beta-zinc pyrovanadate (C2/m, monoclinic), uniaxially strained by -2.4% along [100] by r²SCAN → electron effective mass m* 1.46 mₑ
Mg4ZrTiO8 (C2/m) by PBEsol (remark: doubtful) → electron effective mass m* 1.68 mₑ
NaMgBO3 (C2/c, monoclinic), +1% strain along the [100] axis, no transverse cell relaxation by PBE → electron effective mass m* 0.46 mₑ
TiSiO4 (Cmmm) by revPBE → electron effective mass m* 0.85 mₑ